Computed values

Crystal; Space group; Case; Functional; Remark; Result
cyclo[C(C(CH3)2)CHCHC(CH2)CHCH]* + O* → cyclo[C(C(CH2)(CH3))CHCHC(CH2)CHCH]* + OH* on Ru(0001); -; -; optB88-vdW//rev-vdW-DF2; "the same calculation in rev-vdW-DF2 missed its lab check; the barrier may be too low, as DFT didn't follow the whole path"; transition-state energy relative to the separately adsorbed reactants 1.30 eV
polar orthorhombic (Pca21) ZrO2 with Ga on 12.5% of the cation sites and Ta on 12.5% of the cation sites; -; stress-free, one quasi-random Zr24Ga4Ta4O64 cell, single domain, axis 1 the long one and 3 along the polarization as counted from fluorite; DFT-LDA; "not checked against measurements; linear only in small strains"; "stiffness coefficient C11 317 GPa; stiffness coefficient C22 357 GPa; stiffness coefficient C33 373 GPa; stiffness coefficient C23 127 GPa; stiffness coefficient C13 98 GPa; stiffness coefficient C12 119 GPa"
gas-phase electron-impact dissociative ionization RuH(PF3)3 + e⁻ → H⁺ + Ru(PF3)3 + 2e⁻; -; -; r²SCAN-D4//ωB97X-D3(BJ); "not checked against measurements; a ground state's spin is unsure"; thermodynamic threshold (T = 0 K) 16.42 eV
reaction Mo((CH3)3CN)2Cl2* + Al* → Mo((CH3)3CN)2Cl* + AlCl* on Mo(110); -; -; r²SCAN+rVV10//rev-vdW-DF2; this method puts whole depositions too far uphill; ΔE of reaction with adsorbates at infinite separation 0.17 eV
SiO2 on Si3N4; -; "Si atom (bonded to 3 O at 1.62 to 1.64 Å and 1 Si at 2.35 Å; 1.3 Å from the defect's centre; 4.7 Å into the amorphous SiO2 from the interface) at an O vacancy (charge 0; 4.0 Å into the amorphous SiO2 from the interface) in a stack"; HSE06 ΔSCF; "atoms' shifts narrowly missed their lab check; one small model of the interface; the frozen core made Si's shifts 12% too large in test molecules"; ΔBE (Si 2p, same atom, with defect minus without) -0.59 eV
low-density amorphous InGaZnO4 (5.53 g/cm³); -; random atom, defect-free; HSE06 ΔSCF on r²SCAN geometries; "not checked against measurements; a learned potential made the glass"; "average O 1s chemical shift from the mean oxygen binding energy in the defect-free film (64 sites) 0.01 eV; O 1s core-level binding energy shift relative to the O average in the defect-free film (minimum over 64 sites) -0.85 eV; O 1s binding energy minus its mean over O atoms in the defect-free film, highest of 64 sites 0.90 eV; O 1s binding energy shift scatter (1σ, 64 sites) 0.37 eV; average O 1s BE shift for the 5 sites with 2 Ga and 1 Zn nearest neighbors (vs. the O mean in the defect-free film) 0.17 eV; average O 1s BE shift for the 5 sites with 1 Ga and 2 Zn nearest neighbors (vs. the O mean in the defect-free film) -0.25 eV"
anatase TiO2; I41/amd; F on O's site next to Mg on Ti's site, in its lowest form at each charge; HSE; not checked against measurements; "hydrostatic strain-induced shift in formation energy for charge state q = -1 at ΔV/V = -1.5%, with EF at the valence band maximum 73 meV; E_form(ε_biax = -2%) − E_form(ε_biax = 0), (001) plane, q = -1, EF = EV 273 meV; formation enthalpy change of the defect in charge state -1 with uniaxial loading along [100] to -1% strain, preferred orientation, Fermi energy at the valence-band edge 39 meV"
m-HfO2; -; C dopant on an O site (C_O), on the O site with 3 Hf neighbours at a mean 2.08 Å, net spin 0 μB at charge +4 and 1 μB at charge +3, in a metastable form at charge +3; HSE; "it has rearranged away from the named sites; such values missed their lab check"; "structural relaxation energy of the q = +4 state from the atomic positions of the q = +3 state 1.48 eV; dimensionless Huang–Rhys coupling constant S for the defect relaxing in charge state +4 from its charge +3 geometry 35; ħω_eff, charge state q = +4, along the +4/+3 configuration coordinate 38 meV; structural relaxation energy of the q = +3 state from the atomic positions of the q = +4 state 1.18 eV; dimensionless Huang–Rhys coupling constant S for the defect relaxing in charge state +3 from its charge +4 geometry 28; ħω_eff, charge state q = +3, along the +4/+3 configuration coordinate 36 meV"
the gas-phase dissociative electron attachment e⁻ + IrOCl → IrO⁻ + Cl; -; -; ωB97M-V//ωB97X-D3(BJ); not checked against measurements; thermodynamic threshold (T = 0 K) 2.11 eV
a bilayer of WSSe (S-W-Se from the bottom) sliding from AbA BcB to AbA CaC stacking; -; sites lettered from the bottom, anions in capitals; r²SCAN+rVV10; not checked against measurements; "magnitude of the electrostatic potential step across a lone WSSe layer on this lattice 0.716 V; Δ(V_vac,top − V_vac,bottom) 102.7 mV; magnitude of ΔP_2D/2 on switching (out-of-plane dipole per unit area) 0.455 pC/m; interlayer binding energy (in AbA BcB stacking) 21.80 meV/Å²; sliding barrier (out of AbA BcB stacking) 16.80 meV per unit cell; sliding barrier per area (out of AbA BcB stacking) 1.851 meV/Å²"
bare W(110); -; "bis(tert-butylimido)bis(dimethylamido)molybdenum adsorbed on a full inhibitor layer of pyridine (bound by pyridine → C5H4N* + ½ H2; 4.7 per nm²), 1.48 nm² cell, gas at 10 Pa"; transition-state theory on optB88-vdW//r²SCAN+rVV10; "not checked against measurements; with estimated vibrations"; log10 of the equilibrium site occupancy (fraction of sites) by the intact molecule at 250 °C, neglecting reactions -7.4
oxidative addition reaction Ni(CO)3 + CH3OH → NiH(CH3O)(CO)3 in the gas phase; -; -; r²SCAN-D4//ωB97X-D3(BJ); "the same calculation in ωB97M-V missed its lab check on activation energies; a far lower saddle may exist"; H(TS) − H(separated reactants) at 298 K on the singlet (S = 0) surface 145.4 kJ mol⁻¹
interstitial H in amorphous In-Ga-Zn oxide (In:Ga:Zn = 3:1:2); -; charge -1, as a hydroxyl whose O is bonded to Zn at 2.00 Å, In at 2.10 Å, Zn at 2.47 Å, with the next O 1.82 Å from H; r²SCAN; "a learned potential made the glass; this method's wavenumbers just missed their lab check"; "harmonic wavenumber of the O–H stretching mode 3438 1/cm; oxygen–hydrogen bond length 0.978 Å; Bader charge of H 0.60 e"
a-HfO2-coated a-InGaZnO4; -; "Zn atom (bonded to 4 O at 1.96 to 2.04 Å; 1.9 Å from the defect's centre; 1.2 Å into the amorphous HfO2 from the interface) at an O vacancy with added 2 F (charge +2; 0.9 Å into the amorphous HfO2 from the interface) in a stack"; HSE06 ΔSCF; "atoms' shifts narrowly missed their lab check; one small model of the interface; includes a wider rearrangement of the stack; atoms move off their sites"; ΔBE (Zn 2p, same atom, with defect minus without) 0.59 eV
adlayer of atomic Si on Si-terminated hexagonal MoSi2(10-11); -; 1.07 nm² cell; r²SCAN+rVV10//rev-vdW-DF2; not checked against measurements; "E_form per adsorbate (mean, 0.9 nm⁻², reference states SiH4(g), H2(g)) -0.62 eV; E_form per adsorbate (mean, 3.7 nm⁻², reference states SiH4(g), H2(g)) -0.45 eV; E_form per adsorbate (mean, 5.6 nm⁻², reference states SiH4(g), H2(g)) -0.30 eV; E_form per adsorbate (mean, 7.5 nm⁻², reference states SiH4(g), H2(g)) -0.19 eV; E_form per adsorbate (mean, 9.4 nm⁻², reference states SiH4(g), H2(g)) -0.18 eV; E_form per adsorbate (mean, 11.2 nm⁻², reference states SiH4(g), H2(g)) -0.16 eV"
amorphous Al2O3 with 7.2 OH/nm²; -; reaction O-H* + GaMe3 → O-GaMe2* + CH4 (GaMe3 = trimethylgallium), 1.11 nm² cell; ωB97M-V//r²SCAN+rVV10; "r2SCAN+rVV10 missed its lab check on barriers; one patch of a glass that a learned potential made; the slab has a lower form"; transition-state energy relative to the separated reactants -0.73 eV